When the point defect Rh_Ir in rhombohedral IrSr4O6 (#167) (1/4 substitution) is calculated with DFT (LDA), the total spin moment m_s of the cell is 3.985 μ_B and the maximum site-projected spin moment is 0.694 μ_B.

We ran DD-RSH-CAM on the point defect Ge_S in chalcopyrite copper gallium disulfide (1/16 substitution) (remark: doubtful) and found that its total spin moment m_s of the cell is 0.500 μ_B and its maximum site-projected spin moment is 0.115 μ_B.

We ran DFT (r2SCAN) on the point defect Si_As (site 4 of 4) in rhombohedral GaIn6P3As4 (#160) (1/16 substitution) (remark: doubtful: the moment doesn't fit the electron count, so bands are partly filled on this k-mesh) and found that its total spin moment m_s of the cell is 0.556 μ_B and its maximum site-projected spin moment is 0.113 μ_B.

When a neutral Ga-on-P antisite (site 2 of 5) in Ga5AlP5Sb (Pmm2) (24-atom cell) is calculated with r²SCAN+D4 (remark: doubtful), the total spin moment m_s of the cell is 0.403 μ_B and the maximum site-projected spin moment is 0.079 μ_B.

We ran DFT (PBEsol) on the neutral point defect V_Ca in trigonal Mg2CaPAs (#156) (45-atom simulation cell) (remark: doubtful: the moment doesn't fit the electron count, so bands are partly filled on this k-mesh) and found that its total spin moment m_s of the cell is 1.242 μ_B and its maximum site-projected spin moment is 0.076 μ_B.

We ran vdW-DF-cx+U on the point defect Eu_Gd in monoclinic gadolinium niobate (GdNbO4) (#15) (1/4 substitution) and found that its total spin moment m_s of the cell is 27 μ_B and its maximum site-projected spin moment is 6.842 μ_B.

When the point defect Mn_Mg in wurtzite-derived magnesium germanium nitride (1/8 substitution) is calculated with DFT (PBEsol), the total spin moment m_s of the cell is 5 μ_B and the maximum site-projected spin moment is 3.931 μ_B.

We ran GAM on vanadium at the Si position in scheelite-type zirconium orthosilicate (1/4 substitution) and found that its total spin moment m_s of the cell is 0.999 μ_B and its maximum site-projected spin moment is 0.976 μ_B.

We ran AM05 on Au substituting for Mg in antifluorite Mg2Ge (Fm-3m) (1 in 16) (remark: doubtful: the moment doesn't fit the electron count, so bands are partly filled on this k-mesh) and found that its total spin moment m_s of the cell is 0.564 μ_B and its maximum site-projected spin moment is 0.037 μ_B.

We ran MGGAC on the point defect Cr_Mn in cubic MnFrF3 (#221) (1/6 substitution) and found that its total spin moment m_s of the cell is 1.022 μ_B and its maximum site-projected spin moment is 4.637 μ_B.

We ran v2-sregTM on the point defect Br_Se in trigonal Zr2HfS4Se2 (#164) (1/8 substitution) (remark: doubtful) and found that its total spin moment m_s of the cell is 0.464 μ_B and its maximum site-projected spin moment is 0.026 μ_B.

We ran DFT (r2SCAN) on Li substituting for Be in BeP2 (P41212) (1 in 16) (remark: doubtful) and found that its total spin moment m_s of the cell is 0.333 μ_B and its maximum site-projected spin moment is 0.049 μ_B.